Calculated properties

## ZrCoZn (#63), uniaxial [001] strain of +1.6%
r²SCAN results
lowest optical phonon frequency at Γ (imaginary shown as negative): 133.6 cm⁻¹

## WPt2 (Immm), +3% biaxial strain in the (001) plane, other dimensions held
HSE results
lowest optical phonon frequency at Γ (imaginary shown as negative): 93.36 cm⁻¹

## KTlGeCl$_6$ (#216)
r²SCAN results
lowest optical phonon frequency at Γ (imaginary shown as negative): 25.78 cm⁻¹

## In$_2$Al$_4$AsSb$_5$ (#156), constrained to the Ga$_2$Al$_4$AsSb$_5$ lattice
PET-OMat-S (machine-learned potential) results
lowest optical phonon frequency at Γ (imaginary shown as negative): 21.24 cm⁻¹

## Nb$_3$B$_4$ (#71), -0.8% (100) biaxial strain
MACE-MPA-0 (machine-learned potential) results
lowest optical phonon frequency at Γ (imaginary shown as negative): 196.8 cm⁻¹

## BaLaCuO4 (I4mm)
GGA-PBEsol results
lowest optical phonon frequency at Γ (imaginary shown as negative): 96.29 cm⁻¹

## Si7C (Pm)
r²SCAN results
lowest optical phonon frequency at Γ (imaginary shown as negative): 98.64 cm⁻¹

## LaYNb2O8 (I-4)
GGA-PBEsol results
lowest optical phonon frequency at Γ (imaginary shown as negative): 88.47 cm⁻¹
average ε$_∞$: 4.826
n$_∞$ (orientational average): 2.197
optical anisotropy Δn (n$_e$ − n$_o$): -0.060